Compound & Space group & System & Method & Remark & Result \\
\hline
the reaction CCHCHCHC* → CHCHC* + CHC* on Rh(211) precovered with 5.6 O per nm² & - & 1.07 nm² cell & optB88-vdW//rev-vdW-DF2 & the same calculation in rev-vdW-DF2 missed its lab check on clean surfaces' barriers; the layer rearranges into a higher form than its reference, and a lower one may exist; the search may have missed a lower arrangement of the layer & intrinsic activation energy of the surface step, from the adsorbed reactant 1.65 eV; ETS − E(separately adsorbed products) 0.89 eV; change in apparent activation energy relative to the clean surface, both measured from the gas phase 1.02 eV \\
a free-standing (001) film of 6 cation layers cut from monoclinic (P21/c) ZrO2 & - & 2×1 cell, bare, doped with 1 La for Zr and 1 interstitial H per 54 Å² cell, dopants in the outermost cation layer & r²SCAN+rVV10 & not checked against measurements & mean doping-induced bond-vector change in cation layer 1 from the dopant-side face 0.50 angstrom; mean doping-induced bond-vector change in cation layer 2 from the dopant-side face 0.30 angstrom; mean doping-induced bond-vector change in cation layer 3 from the dopant-side face 0.13 angstrom; mean doping-induced bond-vector change in cation layer 4 from the dopant-side face 0.07 angstrom; mean doping-induced bond-vector change in cation layer 5 from the dopant-side face 0.05 angstrom; mean doping-induced bond-vector change in cation layer 6 from the dopant-side face 0.04 angstrom \\
CdTe & F-43m & in uniaxial strain normal to (110), lateral lattice held & r2SCAN & - & separation of the cadmium–tellurium neighbours most extended by the load at 0% applied tensile strain 2.838 angstrom; separation of the cadmium–tellurium neighbours most extended by the load at 1.2% applied tensile strain 2.852 angstrom; separation of the cadmium–tellurium neighbours most extended by the load at 3% applied tensile strain 2.874 angstrom; separation of the cadmium–tellurium neighbours most extended by the load at 6% applied tensile strain 2.917 angstrom; separation of the cadmium–tellurium neighbours most extended by the load at 9% applied tensile strain 2.967 angstrom; separation of the cadmium–tellurium neighbours most extended by the load at 12% applied tensile strain 3.022 angstrom \\
diamond cubic elemental silicon & Fd3̄m, #227 & (N(Si)–Se(Si)) defect complex, N↑ − N↓ equivalent to 0 μB at q = +1 and 1 μB at q = 0 & DD-r²SCAN & depends on the cell's size; such values missed their lab check & vertical optical emission energy, conduction band to defect, charge +1 before capture 0.13 eV; vertical optical ionization energy, electron to the conduction band, initial charge state 0 0.17 eV; vertical emission energy for radiative hole capture at charge state 0 0.98 eV; vertical photoionisation energy for hole release from charge state +1 1.02 eV \\
Y+Mo co-substituted HfO₂ with the tetragonal P42/nmc structure (cation-site fractions: 12.5% Y, 6.25% Mo) & - & zero stress, one Hf₂₆Y₄Mo₂O₆₄ special quasirandom structure (SQS) & r²SCAN+rVV10 & the tetragonal cell is distorted, and is tetragonal only on average & cell volume normalised by the number of cation sites 33.68 Å³ \\
fluorine-terminated m-HfO₂(1̄11) with a F surface density of 18.3 nm⁻² & - & reaction Hf(HCOO)2* + 2 F* → Hf vacancy + HfF2(HCOO)2(g) at a top Hf atom (originally bonded to 6 F; already out on the surface, 6.3 Å from its lattice site), on a reconstructed surface, cell area 1.31 nm² & rev-vdW-DF2//r²SCAN+rVV10 & not checked against measurements; includes a rearrangement of the surface; the surface has many rebuilt forms, and lower ones may exist; the surface is metastable, as it has a lower form & energy cost of releasing the etch product from the surface into the gas phase 2.78 eV \\
HCOOH(ads) → HCO(ads) + OH(ads) on F-covered Ru(0001), initial F coverage 11.8 atoms nm⁻² & - & slab area 1.02 × 10⁻¹⁴ cm² per cell & RPBE//rev-vdW-DF2 & the barrier may be too high, as the path starts above the reactants' lowest state & intrinsic activation energy of the surface step, from the adsorbed reactant 2.69 eV; ETS − E(separately adsorbed products) 0.34 eV; Ea,app (from the gas-phase reactant) 2.19 eV; change in apparent activation energy relative to the clean surface, both measured from the gas phase 1.81 eV \\
baddeleyite (zirconium oxide) & - & (C(O)–Hf(Zr)) defect complex, charge +4, at a 3-fold site of O, C1 symmetry, local vibrational mode: the 3rd highest of 3 & r2SCAN & its lab check passed, but had no case like this; the structure may be metastable in r2SCAN; may lie within the host's longitudinal optical band & harmonic isotopic shift Δν relative to ¹²C on ¹³C labeling of the defect's C atom -4.9 cm⁻¹ \\
hydroxylated monoclinic HfO2(-111), with 2.3 terminal OH and 2.3 bridging OH per nm² & - & reaction O-ZrCl3* + H2O → O-ZrCl2(OH)* + HCl (co-reactant's ligand exchange; following O-H* + ZrCl4 → O-ZrCl3* + HCl; the grafted Zr is bonded to two O and one OH of the surface), 1.31 nm² cell & HSE06-D3(BJ)//r²SCAN+rVV10 & r2SCAN+rVV10 missed its lab check on barriers; a higher saddle may lie on the way; the barrier may be largely the molecule's release from another site & energy barrier relative to the adsorbed reactants 1.70 eV; ETS relative to the separated reactants 0.28 eV; Ea,rev (from adsorbed products) 0.40 eV; largest energy rise from any state to any later state along the reaction coordinate, including product desorption 1.87 eV \\
dissociation of adsorbed HCHO into adsorbed CH₂ and O on PF₃-precovered Mo(110) (3.6 PF₃ per nm²) & - & slab area 1.12 × 10⁻¹⁴ cm² per cell & rev-vdW-DF2 & - & carbon-oxygen distance in the activated complex (bond being broken) 1.92 angstrom; imaginary frequency of the transition state (magnitude, rigid slab) 476 cm⁻¹; q_Bader(ads) at the TS -1.19 e; E_ZPE(TS) − E_ZPE(IS) -0.07 eV \\
reaction Cr(C₆H₆)(g) + e⁻ → Cr⁻(g) + C₆H₆(g) & - & - & r²SCAN-D4//ωB97X-D3(BJ) & not checked against measurements & thermodynamic threshold (T = 0 K) -0.06 eV \\
bare amorphous Al2O3 & - & C atom (bonded to 2 C and O, and to O of the surface) of intact adsorbed acetylacetone (enol), coverage 0.90 per nm² & HSE06 ΔSCF on r²SCAN+rVV10 geometries & one small patch, and a learned potential made the glass; at best metastable, as a reacted form is lower & EB(C 1s) (adsorbate-free surface E_vac = 0, calibrated to one experimental line) 294.38 eV \\
a-GaZnO (Ga:Zn = 5:1) & - & Zn atom (with a share of the trapped electrons; neighbours O at 2.02, 2.02 and 2.03 Å; nearest metal Ga at 2.43 Å; 2.66 Å from the defect) at interstitial H (charge -1; as a hydroxyl; nearest metals Ga at 2.3 Å, Ga at 2.4 Å, Ga at 2.6 Å, Zn at 2.7 Å and Ga at 3.1 Å) & r2SCAN & such values missed their lab check; a learned potential made the glass; metals trap two of the electrons & nuclear quadrupole coupling constant C_Q of ⁶⁷Zn -20.8 MHz; ηQ 0.20 \\
Si(OSiH₃)₂(OH)-OH + NH₄⁺/F⁻ (aqueous Si–O cleavage, SiO₂ cluster model) & - & 3 additional explicit water molecules, 1 M preassociated etchant, alternative associative pathway, not the lowest path found & ωB97M-V/SMD//B3LYP-D4 & this method missed its lab check & maximum Gibbs energy rise from the reactants or any minimum to a later transition state at 25 °C 63.4 kJ/mol \\
amorphous In-Ga-Zn oxide (In:Ga:Zn = 2:3:1) & - & Ga atom (bonded to 5 O; 3.89 Å from the defect) at an O vacancy with one H 5.5 Å away (charge +1; as H on metal; the missing O was bonded to 1 In and 2 Ga; the metals nearest to the vacant site are Ga at 1.8 Å, Ga at 2.1 Å, In at 2.3 Å, Ga at 2.8 Å and Ga at 3.3 Å) & LAK on r²SCAN geometries & such values missed their lab check; a learned potential made the glass & C_Q (e²qQ/h) of ⁷¹Ga 20.5 MHz \\
a-GaZnO (Ga:Zn = 2:1) & - & O atom (bonded to 3 Ga; 3.63 Å from the defect) at interstitial H (charge +1; as a hydroxyl; nearest metals Ga at 2.4 Å, Ga at 2.5 Å, Zn at 2.5 Å, Ga at 2.6 Å and Ga at 3.4 Å) & r2SCAN & not checked against measurements; a learned potential made the glass; includes a lasting rearrangement of the glass; without the cell's charged background, about 0.2 eV higher per unit of positive charge; with the core hole its sign may differ & initial-state contribution to the O 1s binding energy shift from the average over O atoms in the defect-free film 0.54 eV; initial-state O 1s core-level binding energy shift relative to the same atom in the defect-free structure 0.00 eV \\